Al4PAsSb2 [Cm], +3% uniaxial strain along [001] by RS-DDH -> theoretical min. direct gap 1.528 eV
C₂₅H₂₃NO [#5] by HSE06+D3(BJ) -> theoretical min. direct gap 2.709 eV
ordered Hg₀.₄Zn₀.₆Te [#119], +1.5% (001) biaxial strain by PBEsol -> theoretical min. direct gap 0.184 eV
K₂SrPbI₆ [#225], lattice parameters set to K₂CaPbI₆ values by DD-r2SCANH -> theoretical min. direct gap 4.921 eV
RbPbRhF₆ [#216], external pressure of 6 GPa by HSE06 -> theoretical min. direct gap 4.358 eV
CCl3F3Si [C2/m], +0.8% uniaxial strain along [100] by r2SCAN0 -> theoretical min. direct gap 9.061 eV
Si₂H₇N₃O₂ [#2] by LDA -> theoretical min. direct gap 3.350 eV
LiLaO₂ [#166] by HSE06 -> theoretical min. direct gap 5.850 eV, directionally averaged hole effective mass (harmonic mean) 0.936 m_e